Simulation summary

- PtSi [Pnma], Ge on Pt's site: PBEsol + defect scattering theory (remark: not checked against measurements; the crystal distorts easily, so it may depend on the cell) residual resistivity in the dilute limit (averaged over directions) 50.5 μΩ cm per at.%, residual resistivity in the dilute limit (along a) 49.4 μΩ cm per at.%, residual resistivity in the dilute limit (along b) 45.1 μΩ cm per at.%, residual resistivity in the dilute limit (along c) 56.9 μΩ cm per at.%
- OsAl [Pm-3m], Cl on Al's site: PBEsol + defect scattering theory (remark: not checked against measurements; spin-orbit coupling would change it) residual resistivity in the dilute limit 2.45 μΩ cm per at.%
- Al-Ti compound Al3Ti [I4/mmm, tetragonal], Ni_{Al}, Al 2b site, D0_22 structure: PBEsol + defect scattering theory (remark: not checked against measurements; it's magnetic in only some functionals) residual resistivity in the dilute limit (averaged over directions) 24.8 μΩ cm per at.%
- Mo5Si3 [I4/mcm], C on Si's site, the 4a Si site: r²SCAN + defect scattering theory (remark: not checked against measurements) residual resistivity in the dilute limit (averaged over directions) 12.8 μΩ cm per at.%, residual resistivity in the dilute limit (along a) 12.0 μΩ cm per at.%, residual resistivity in the dilute limit (along c) 14.4 μΩ cm per at.%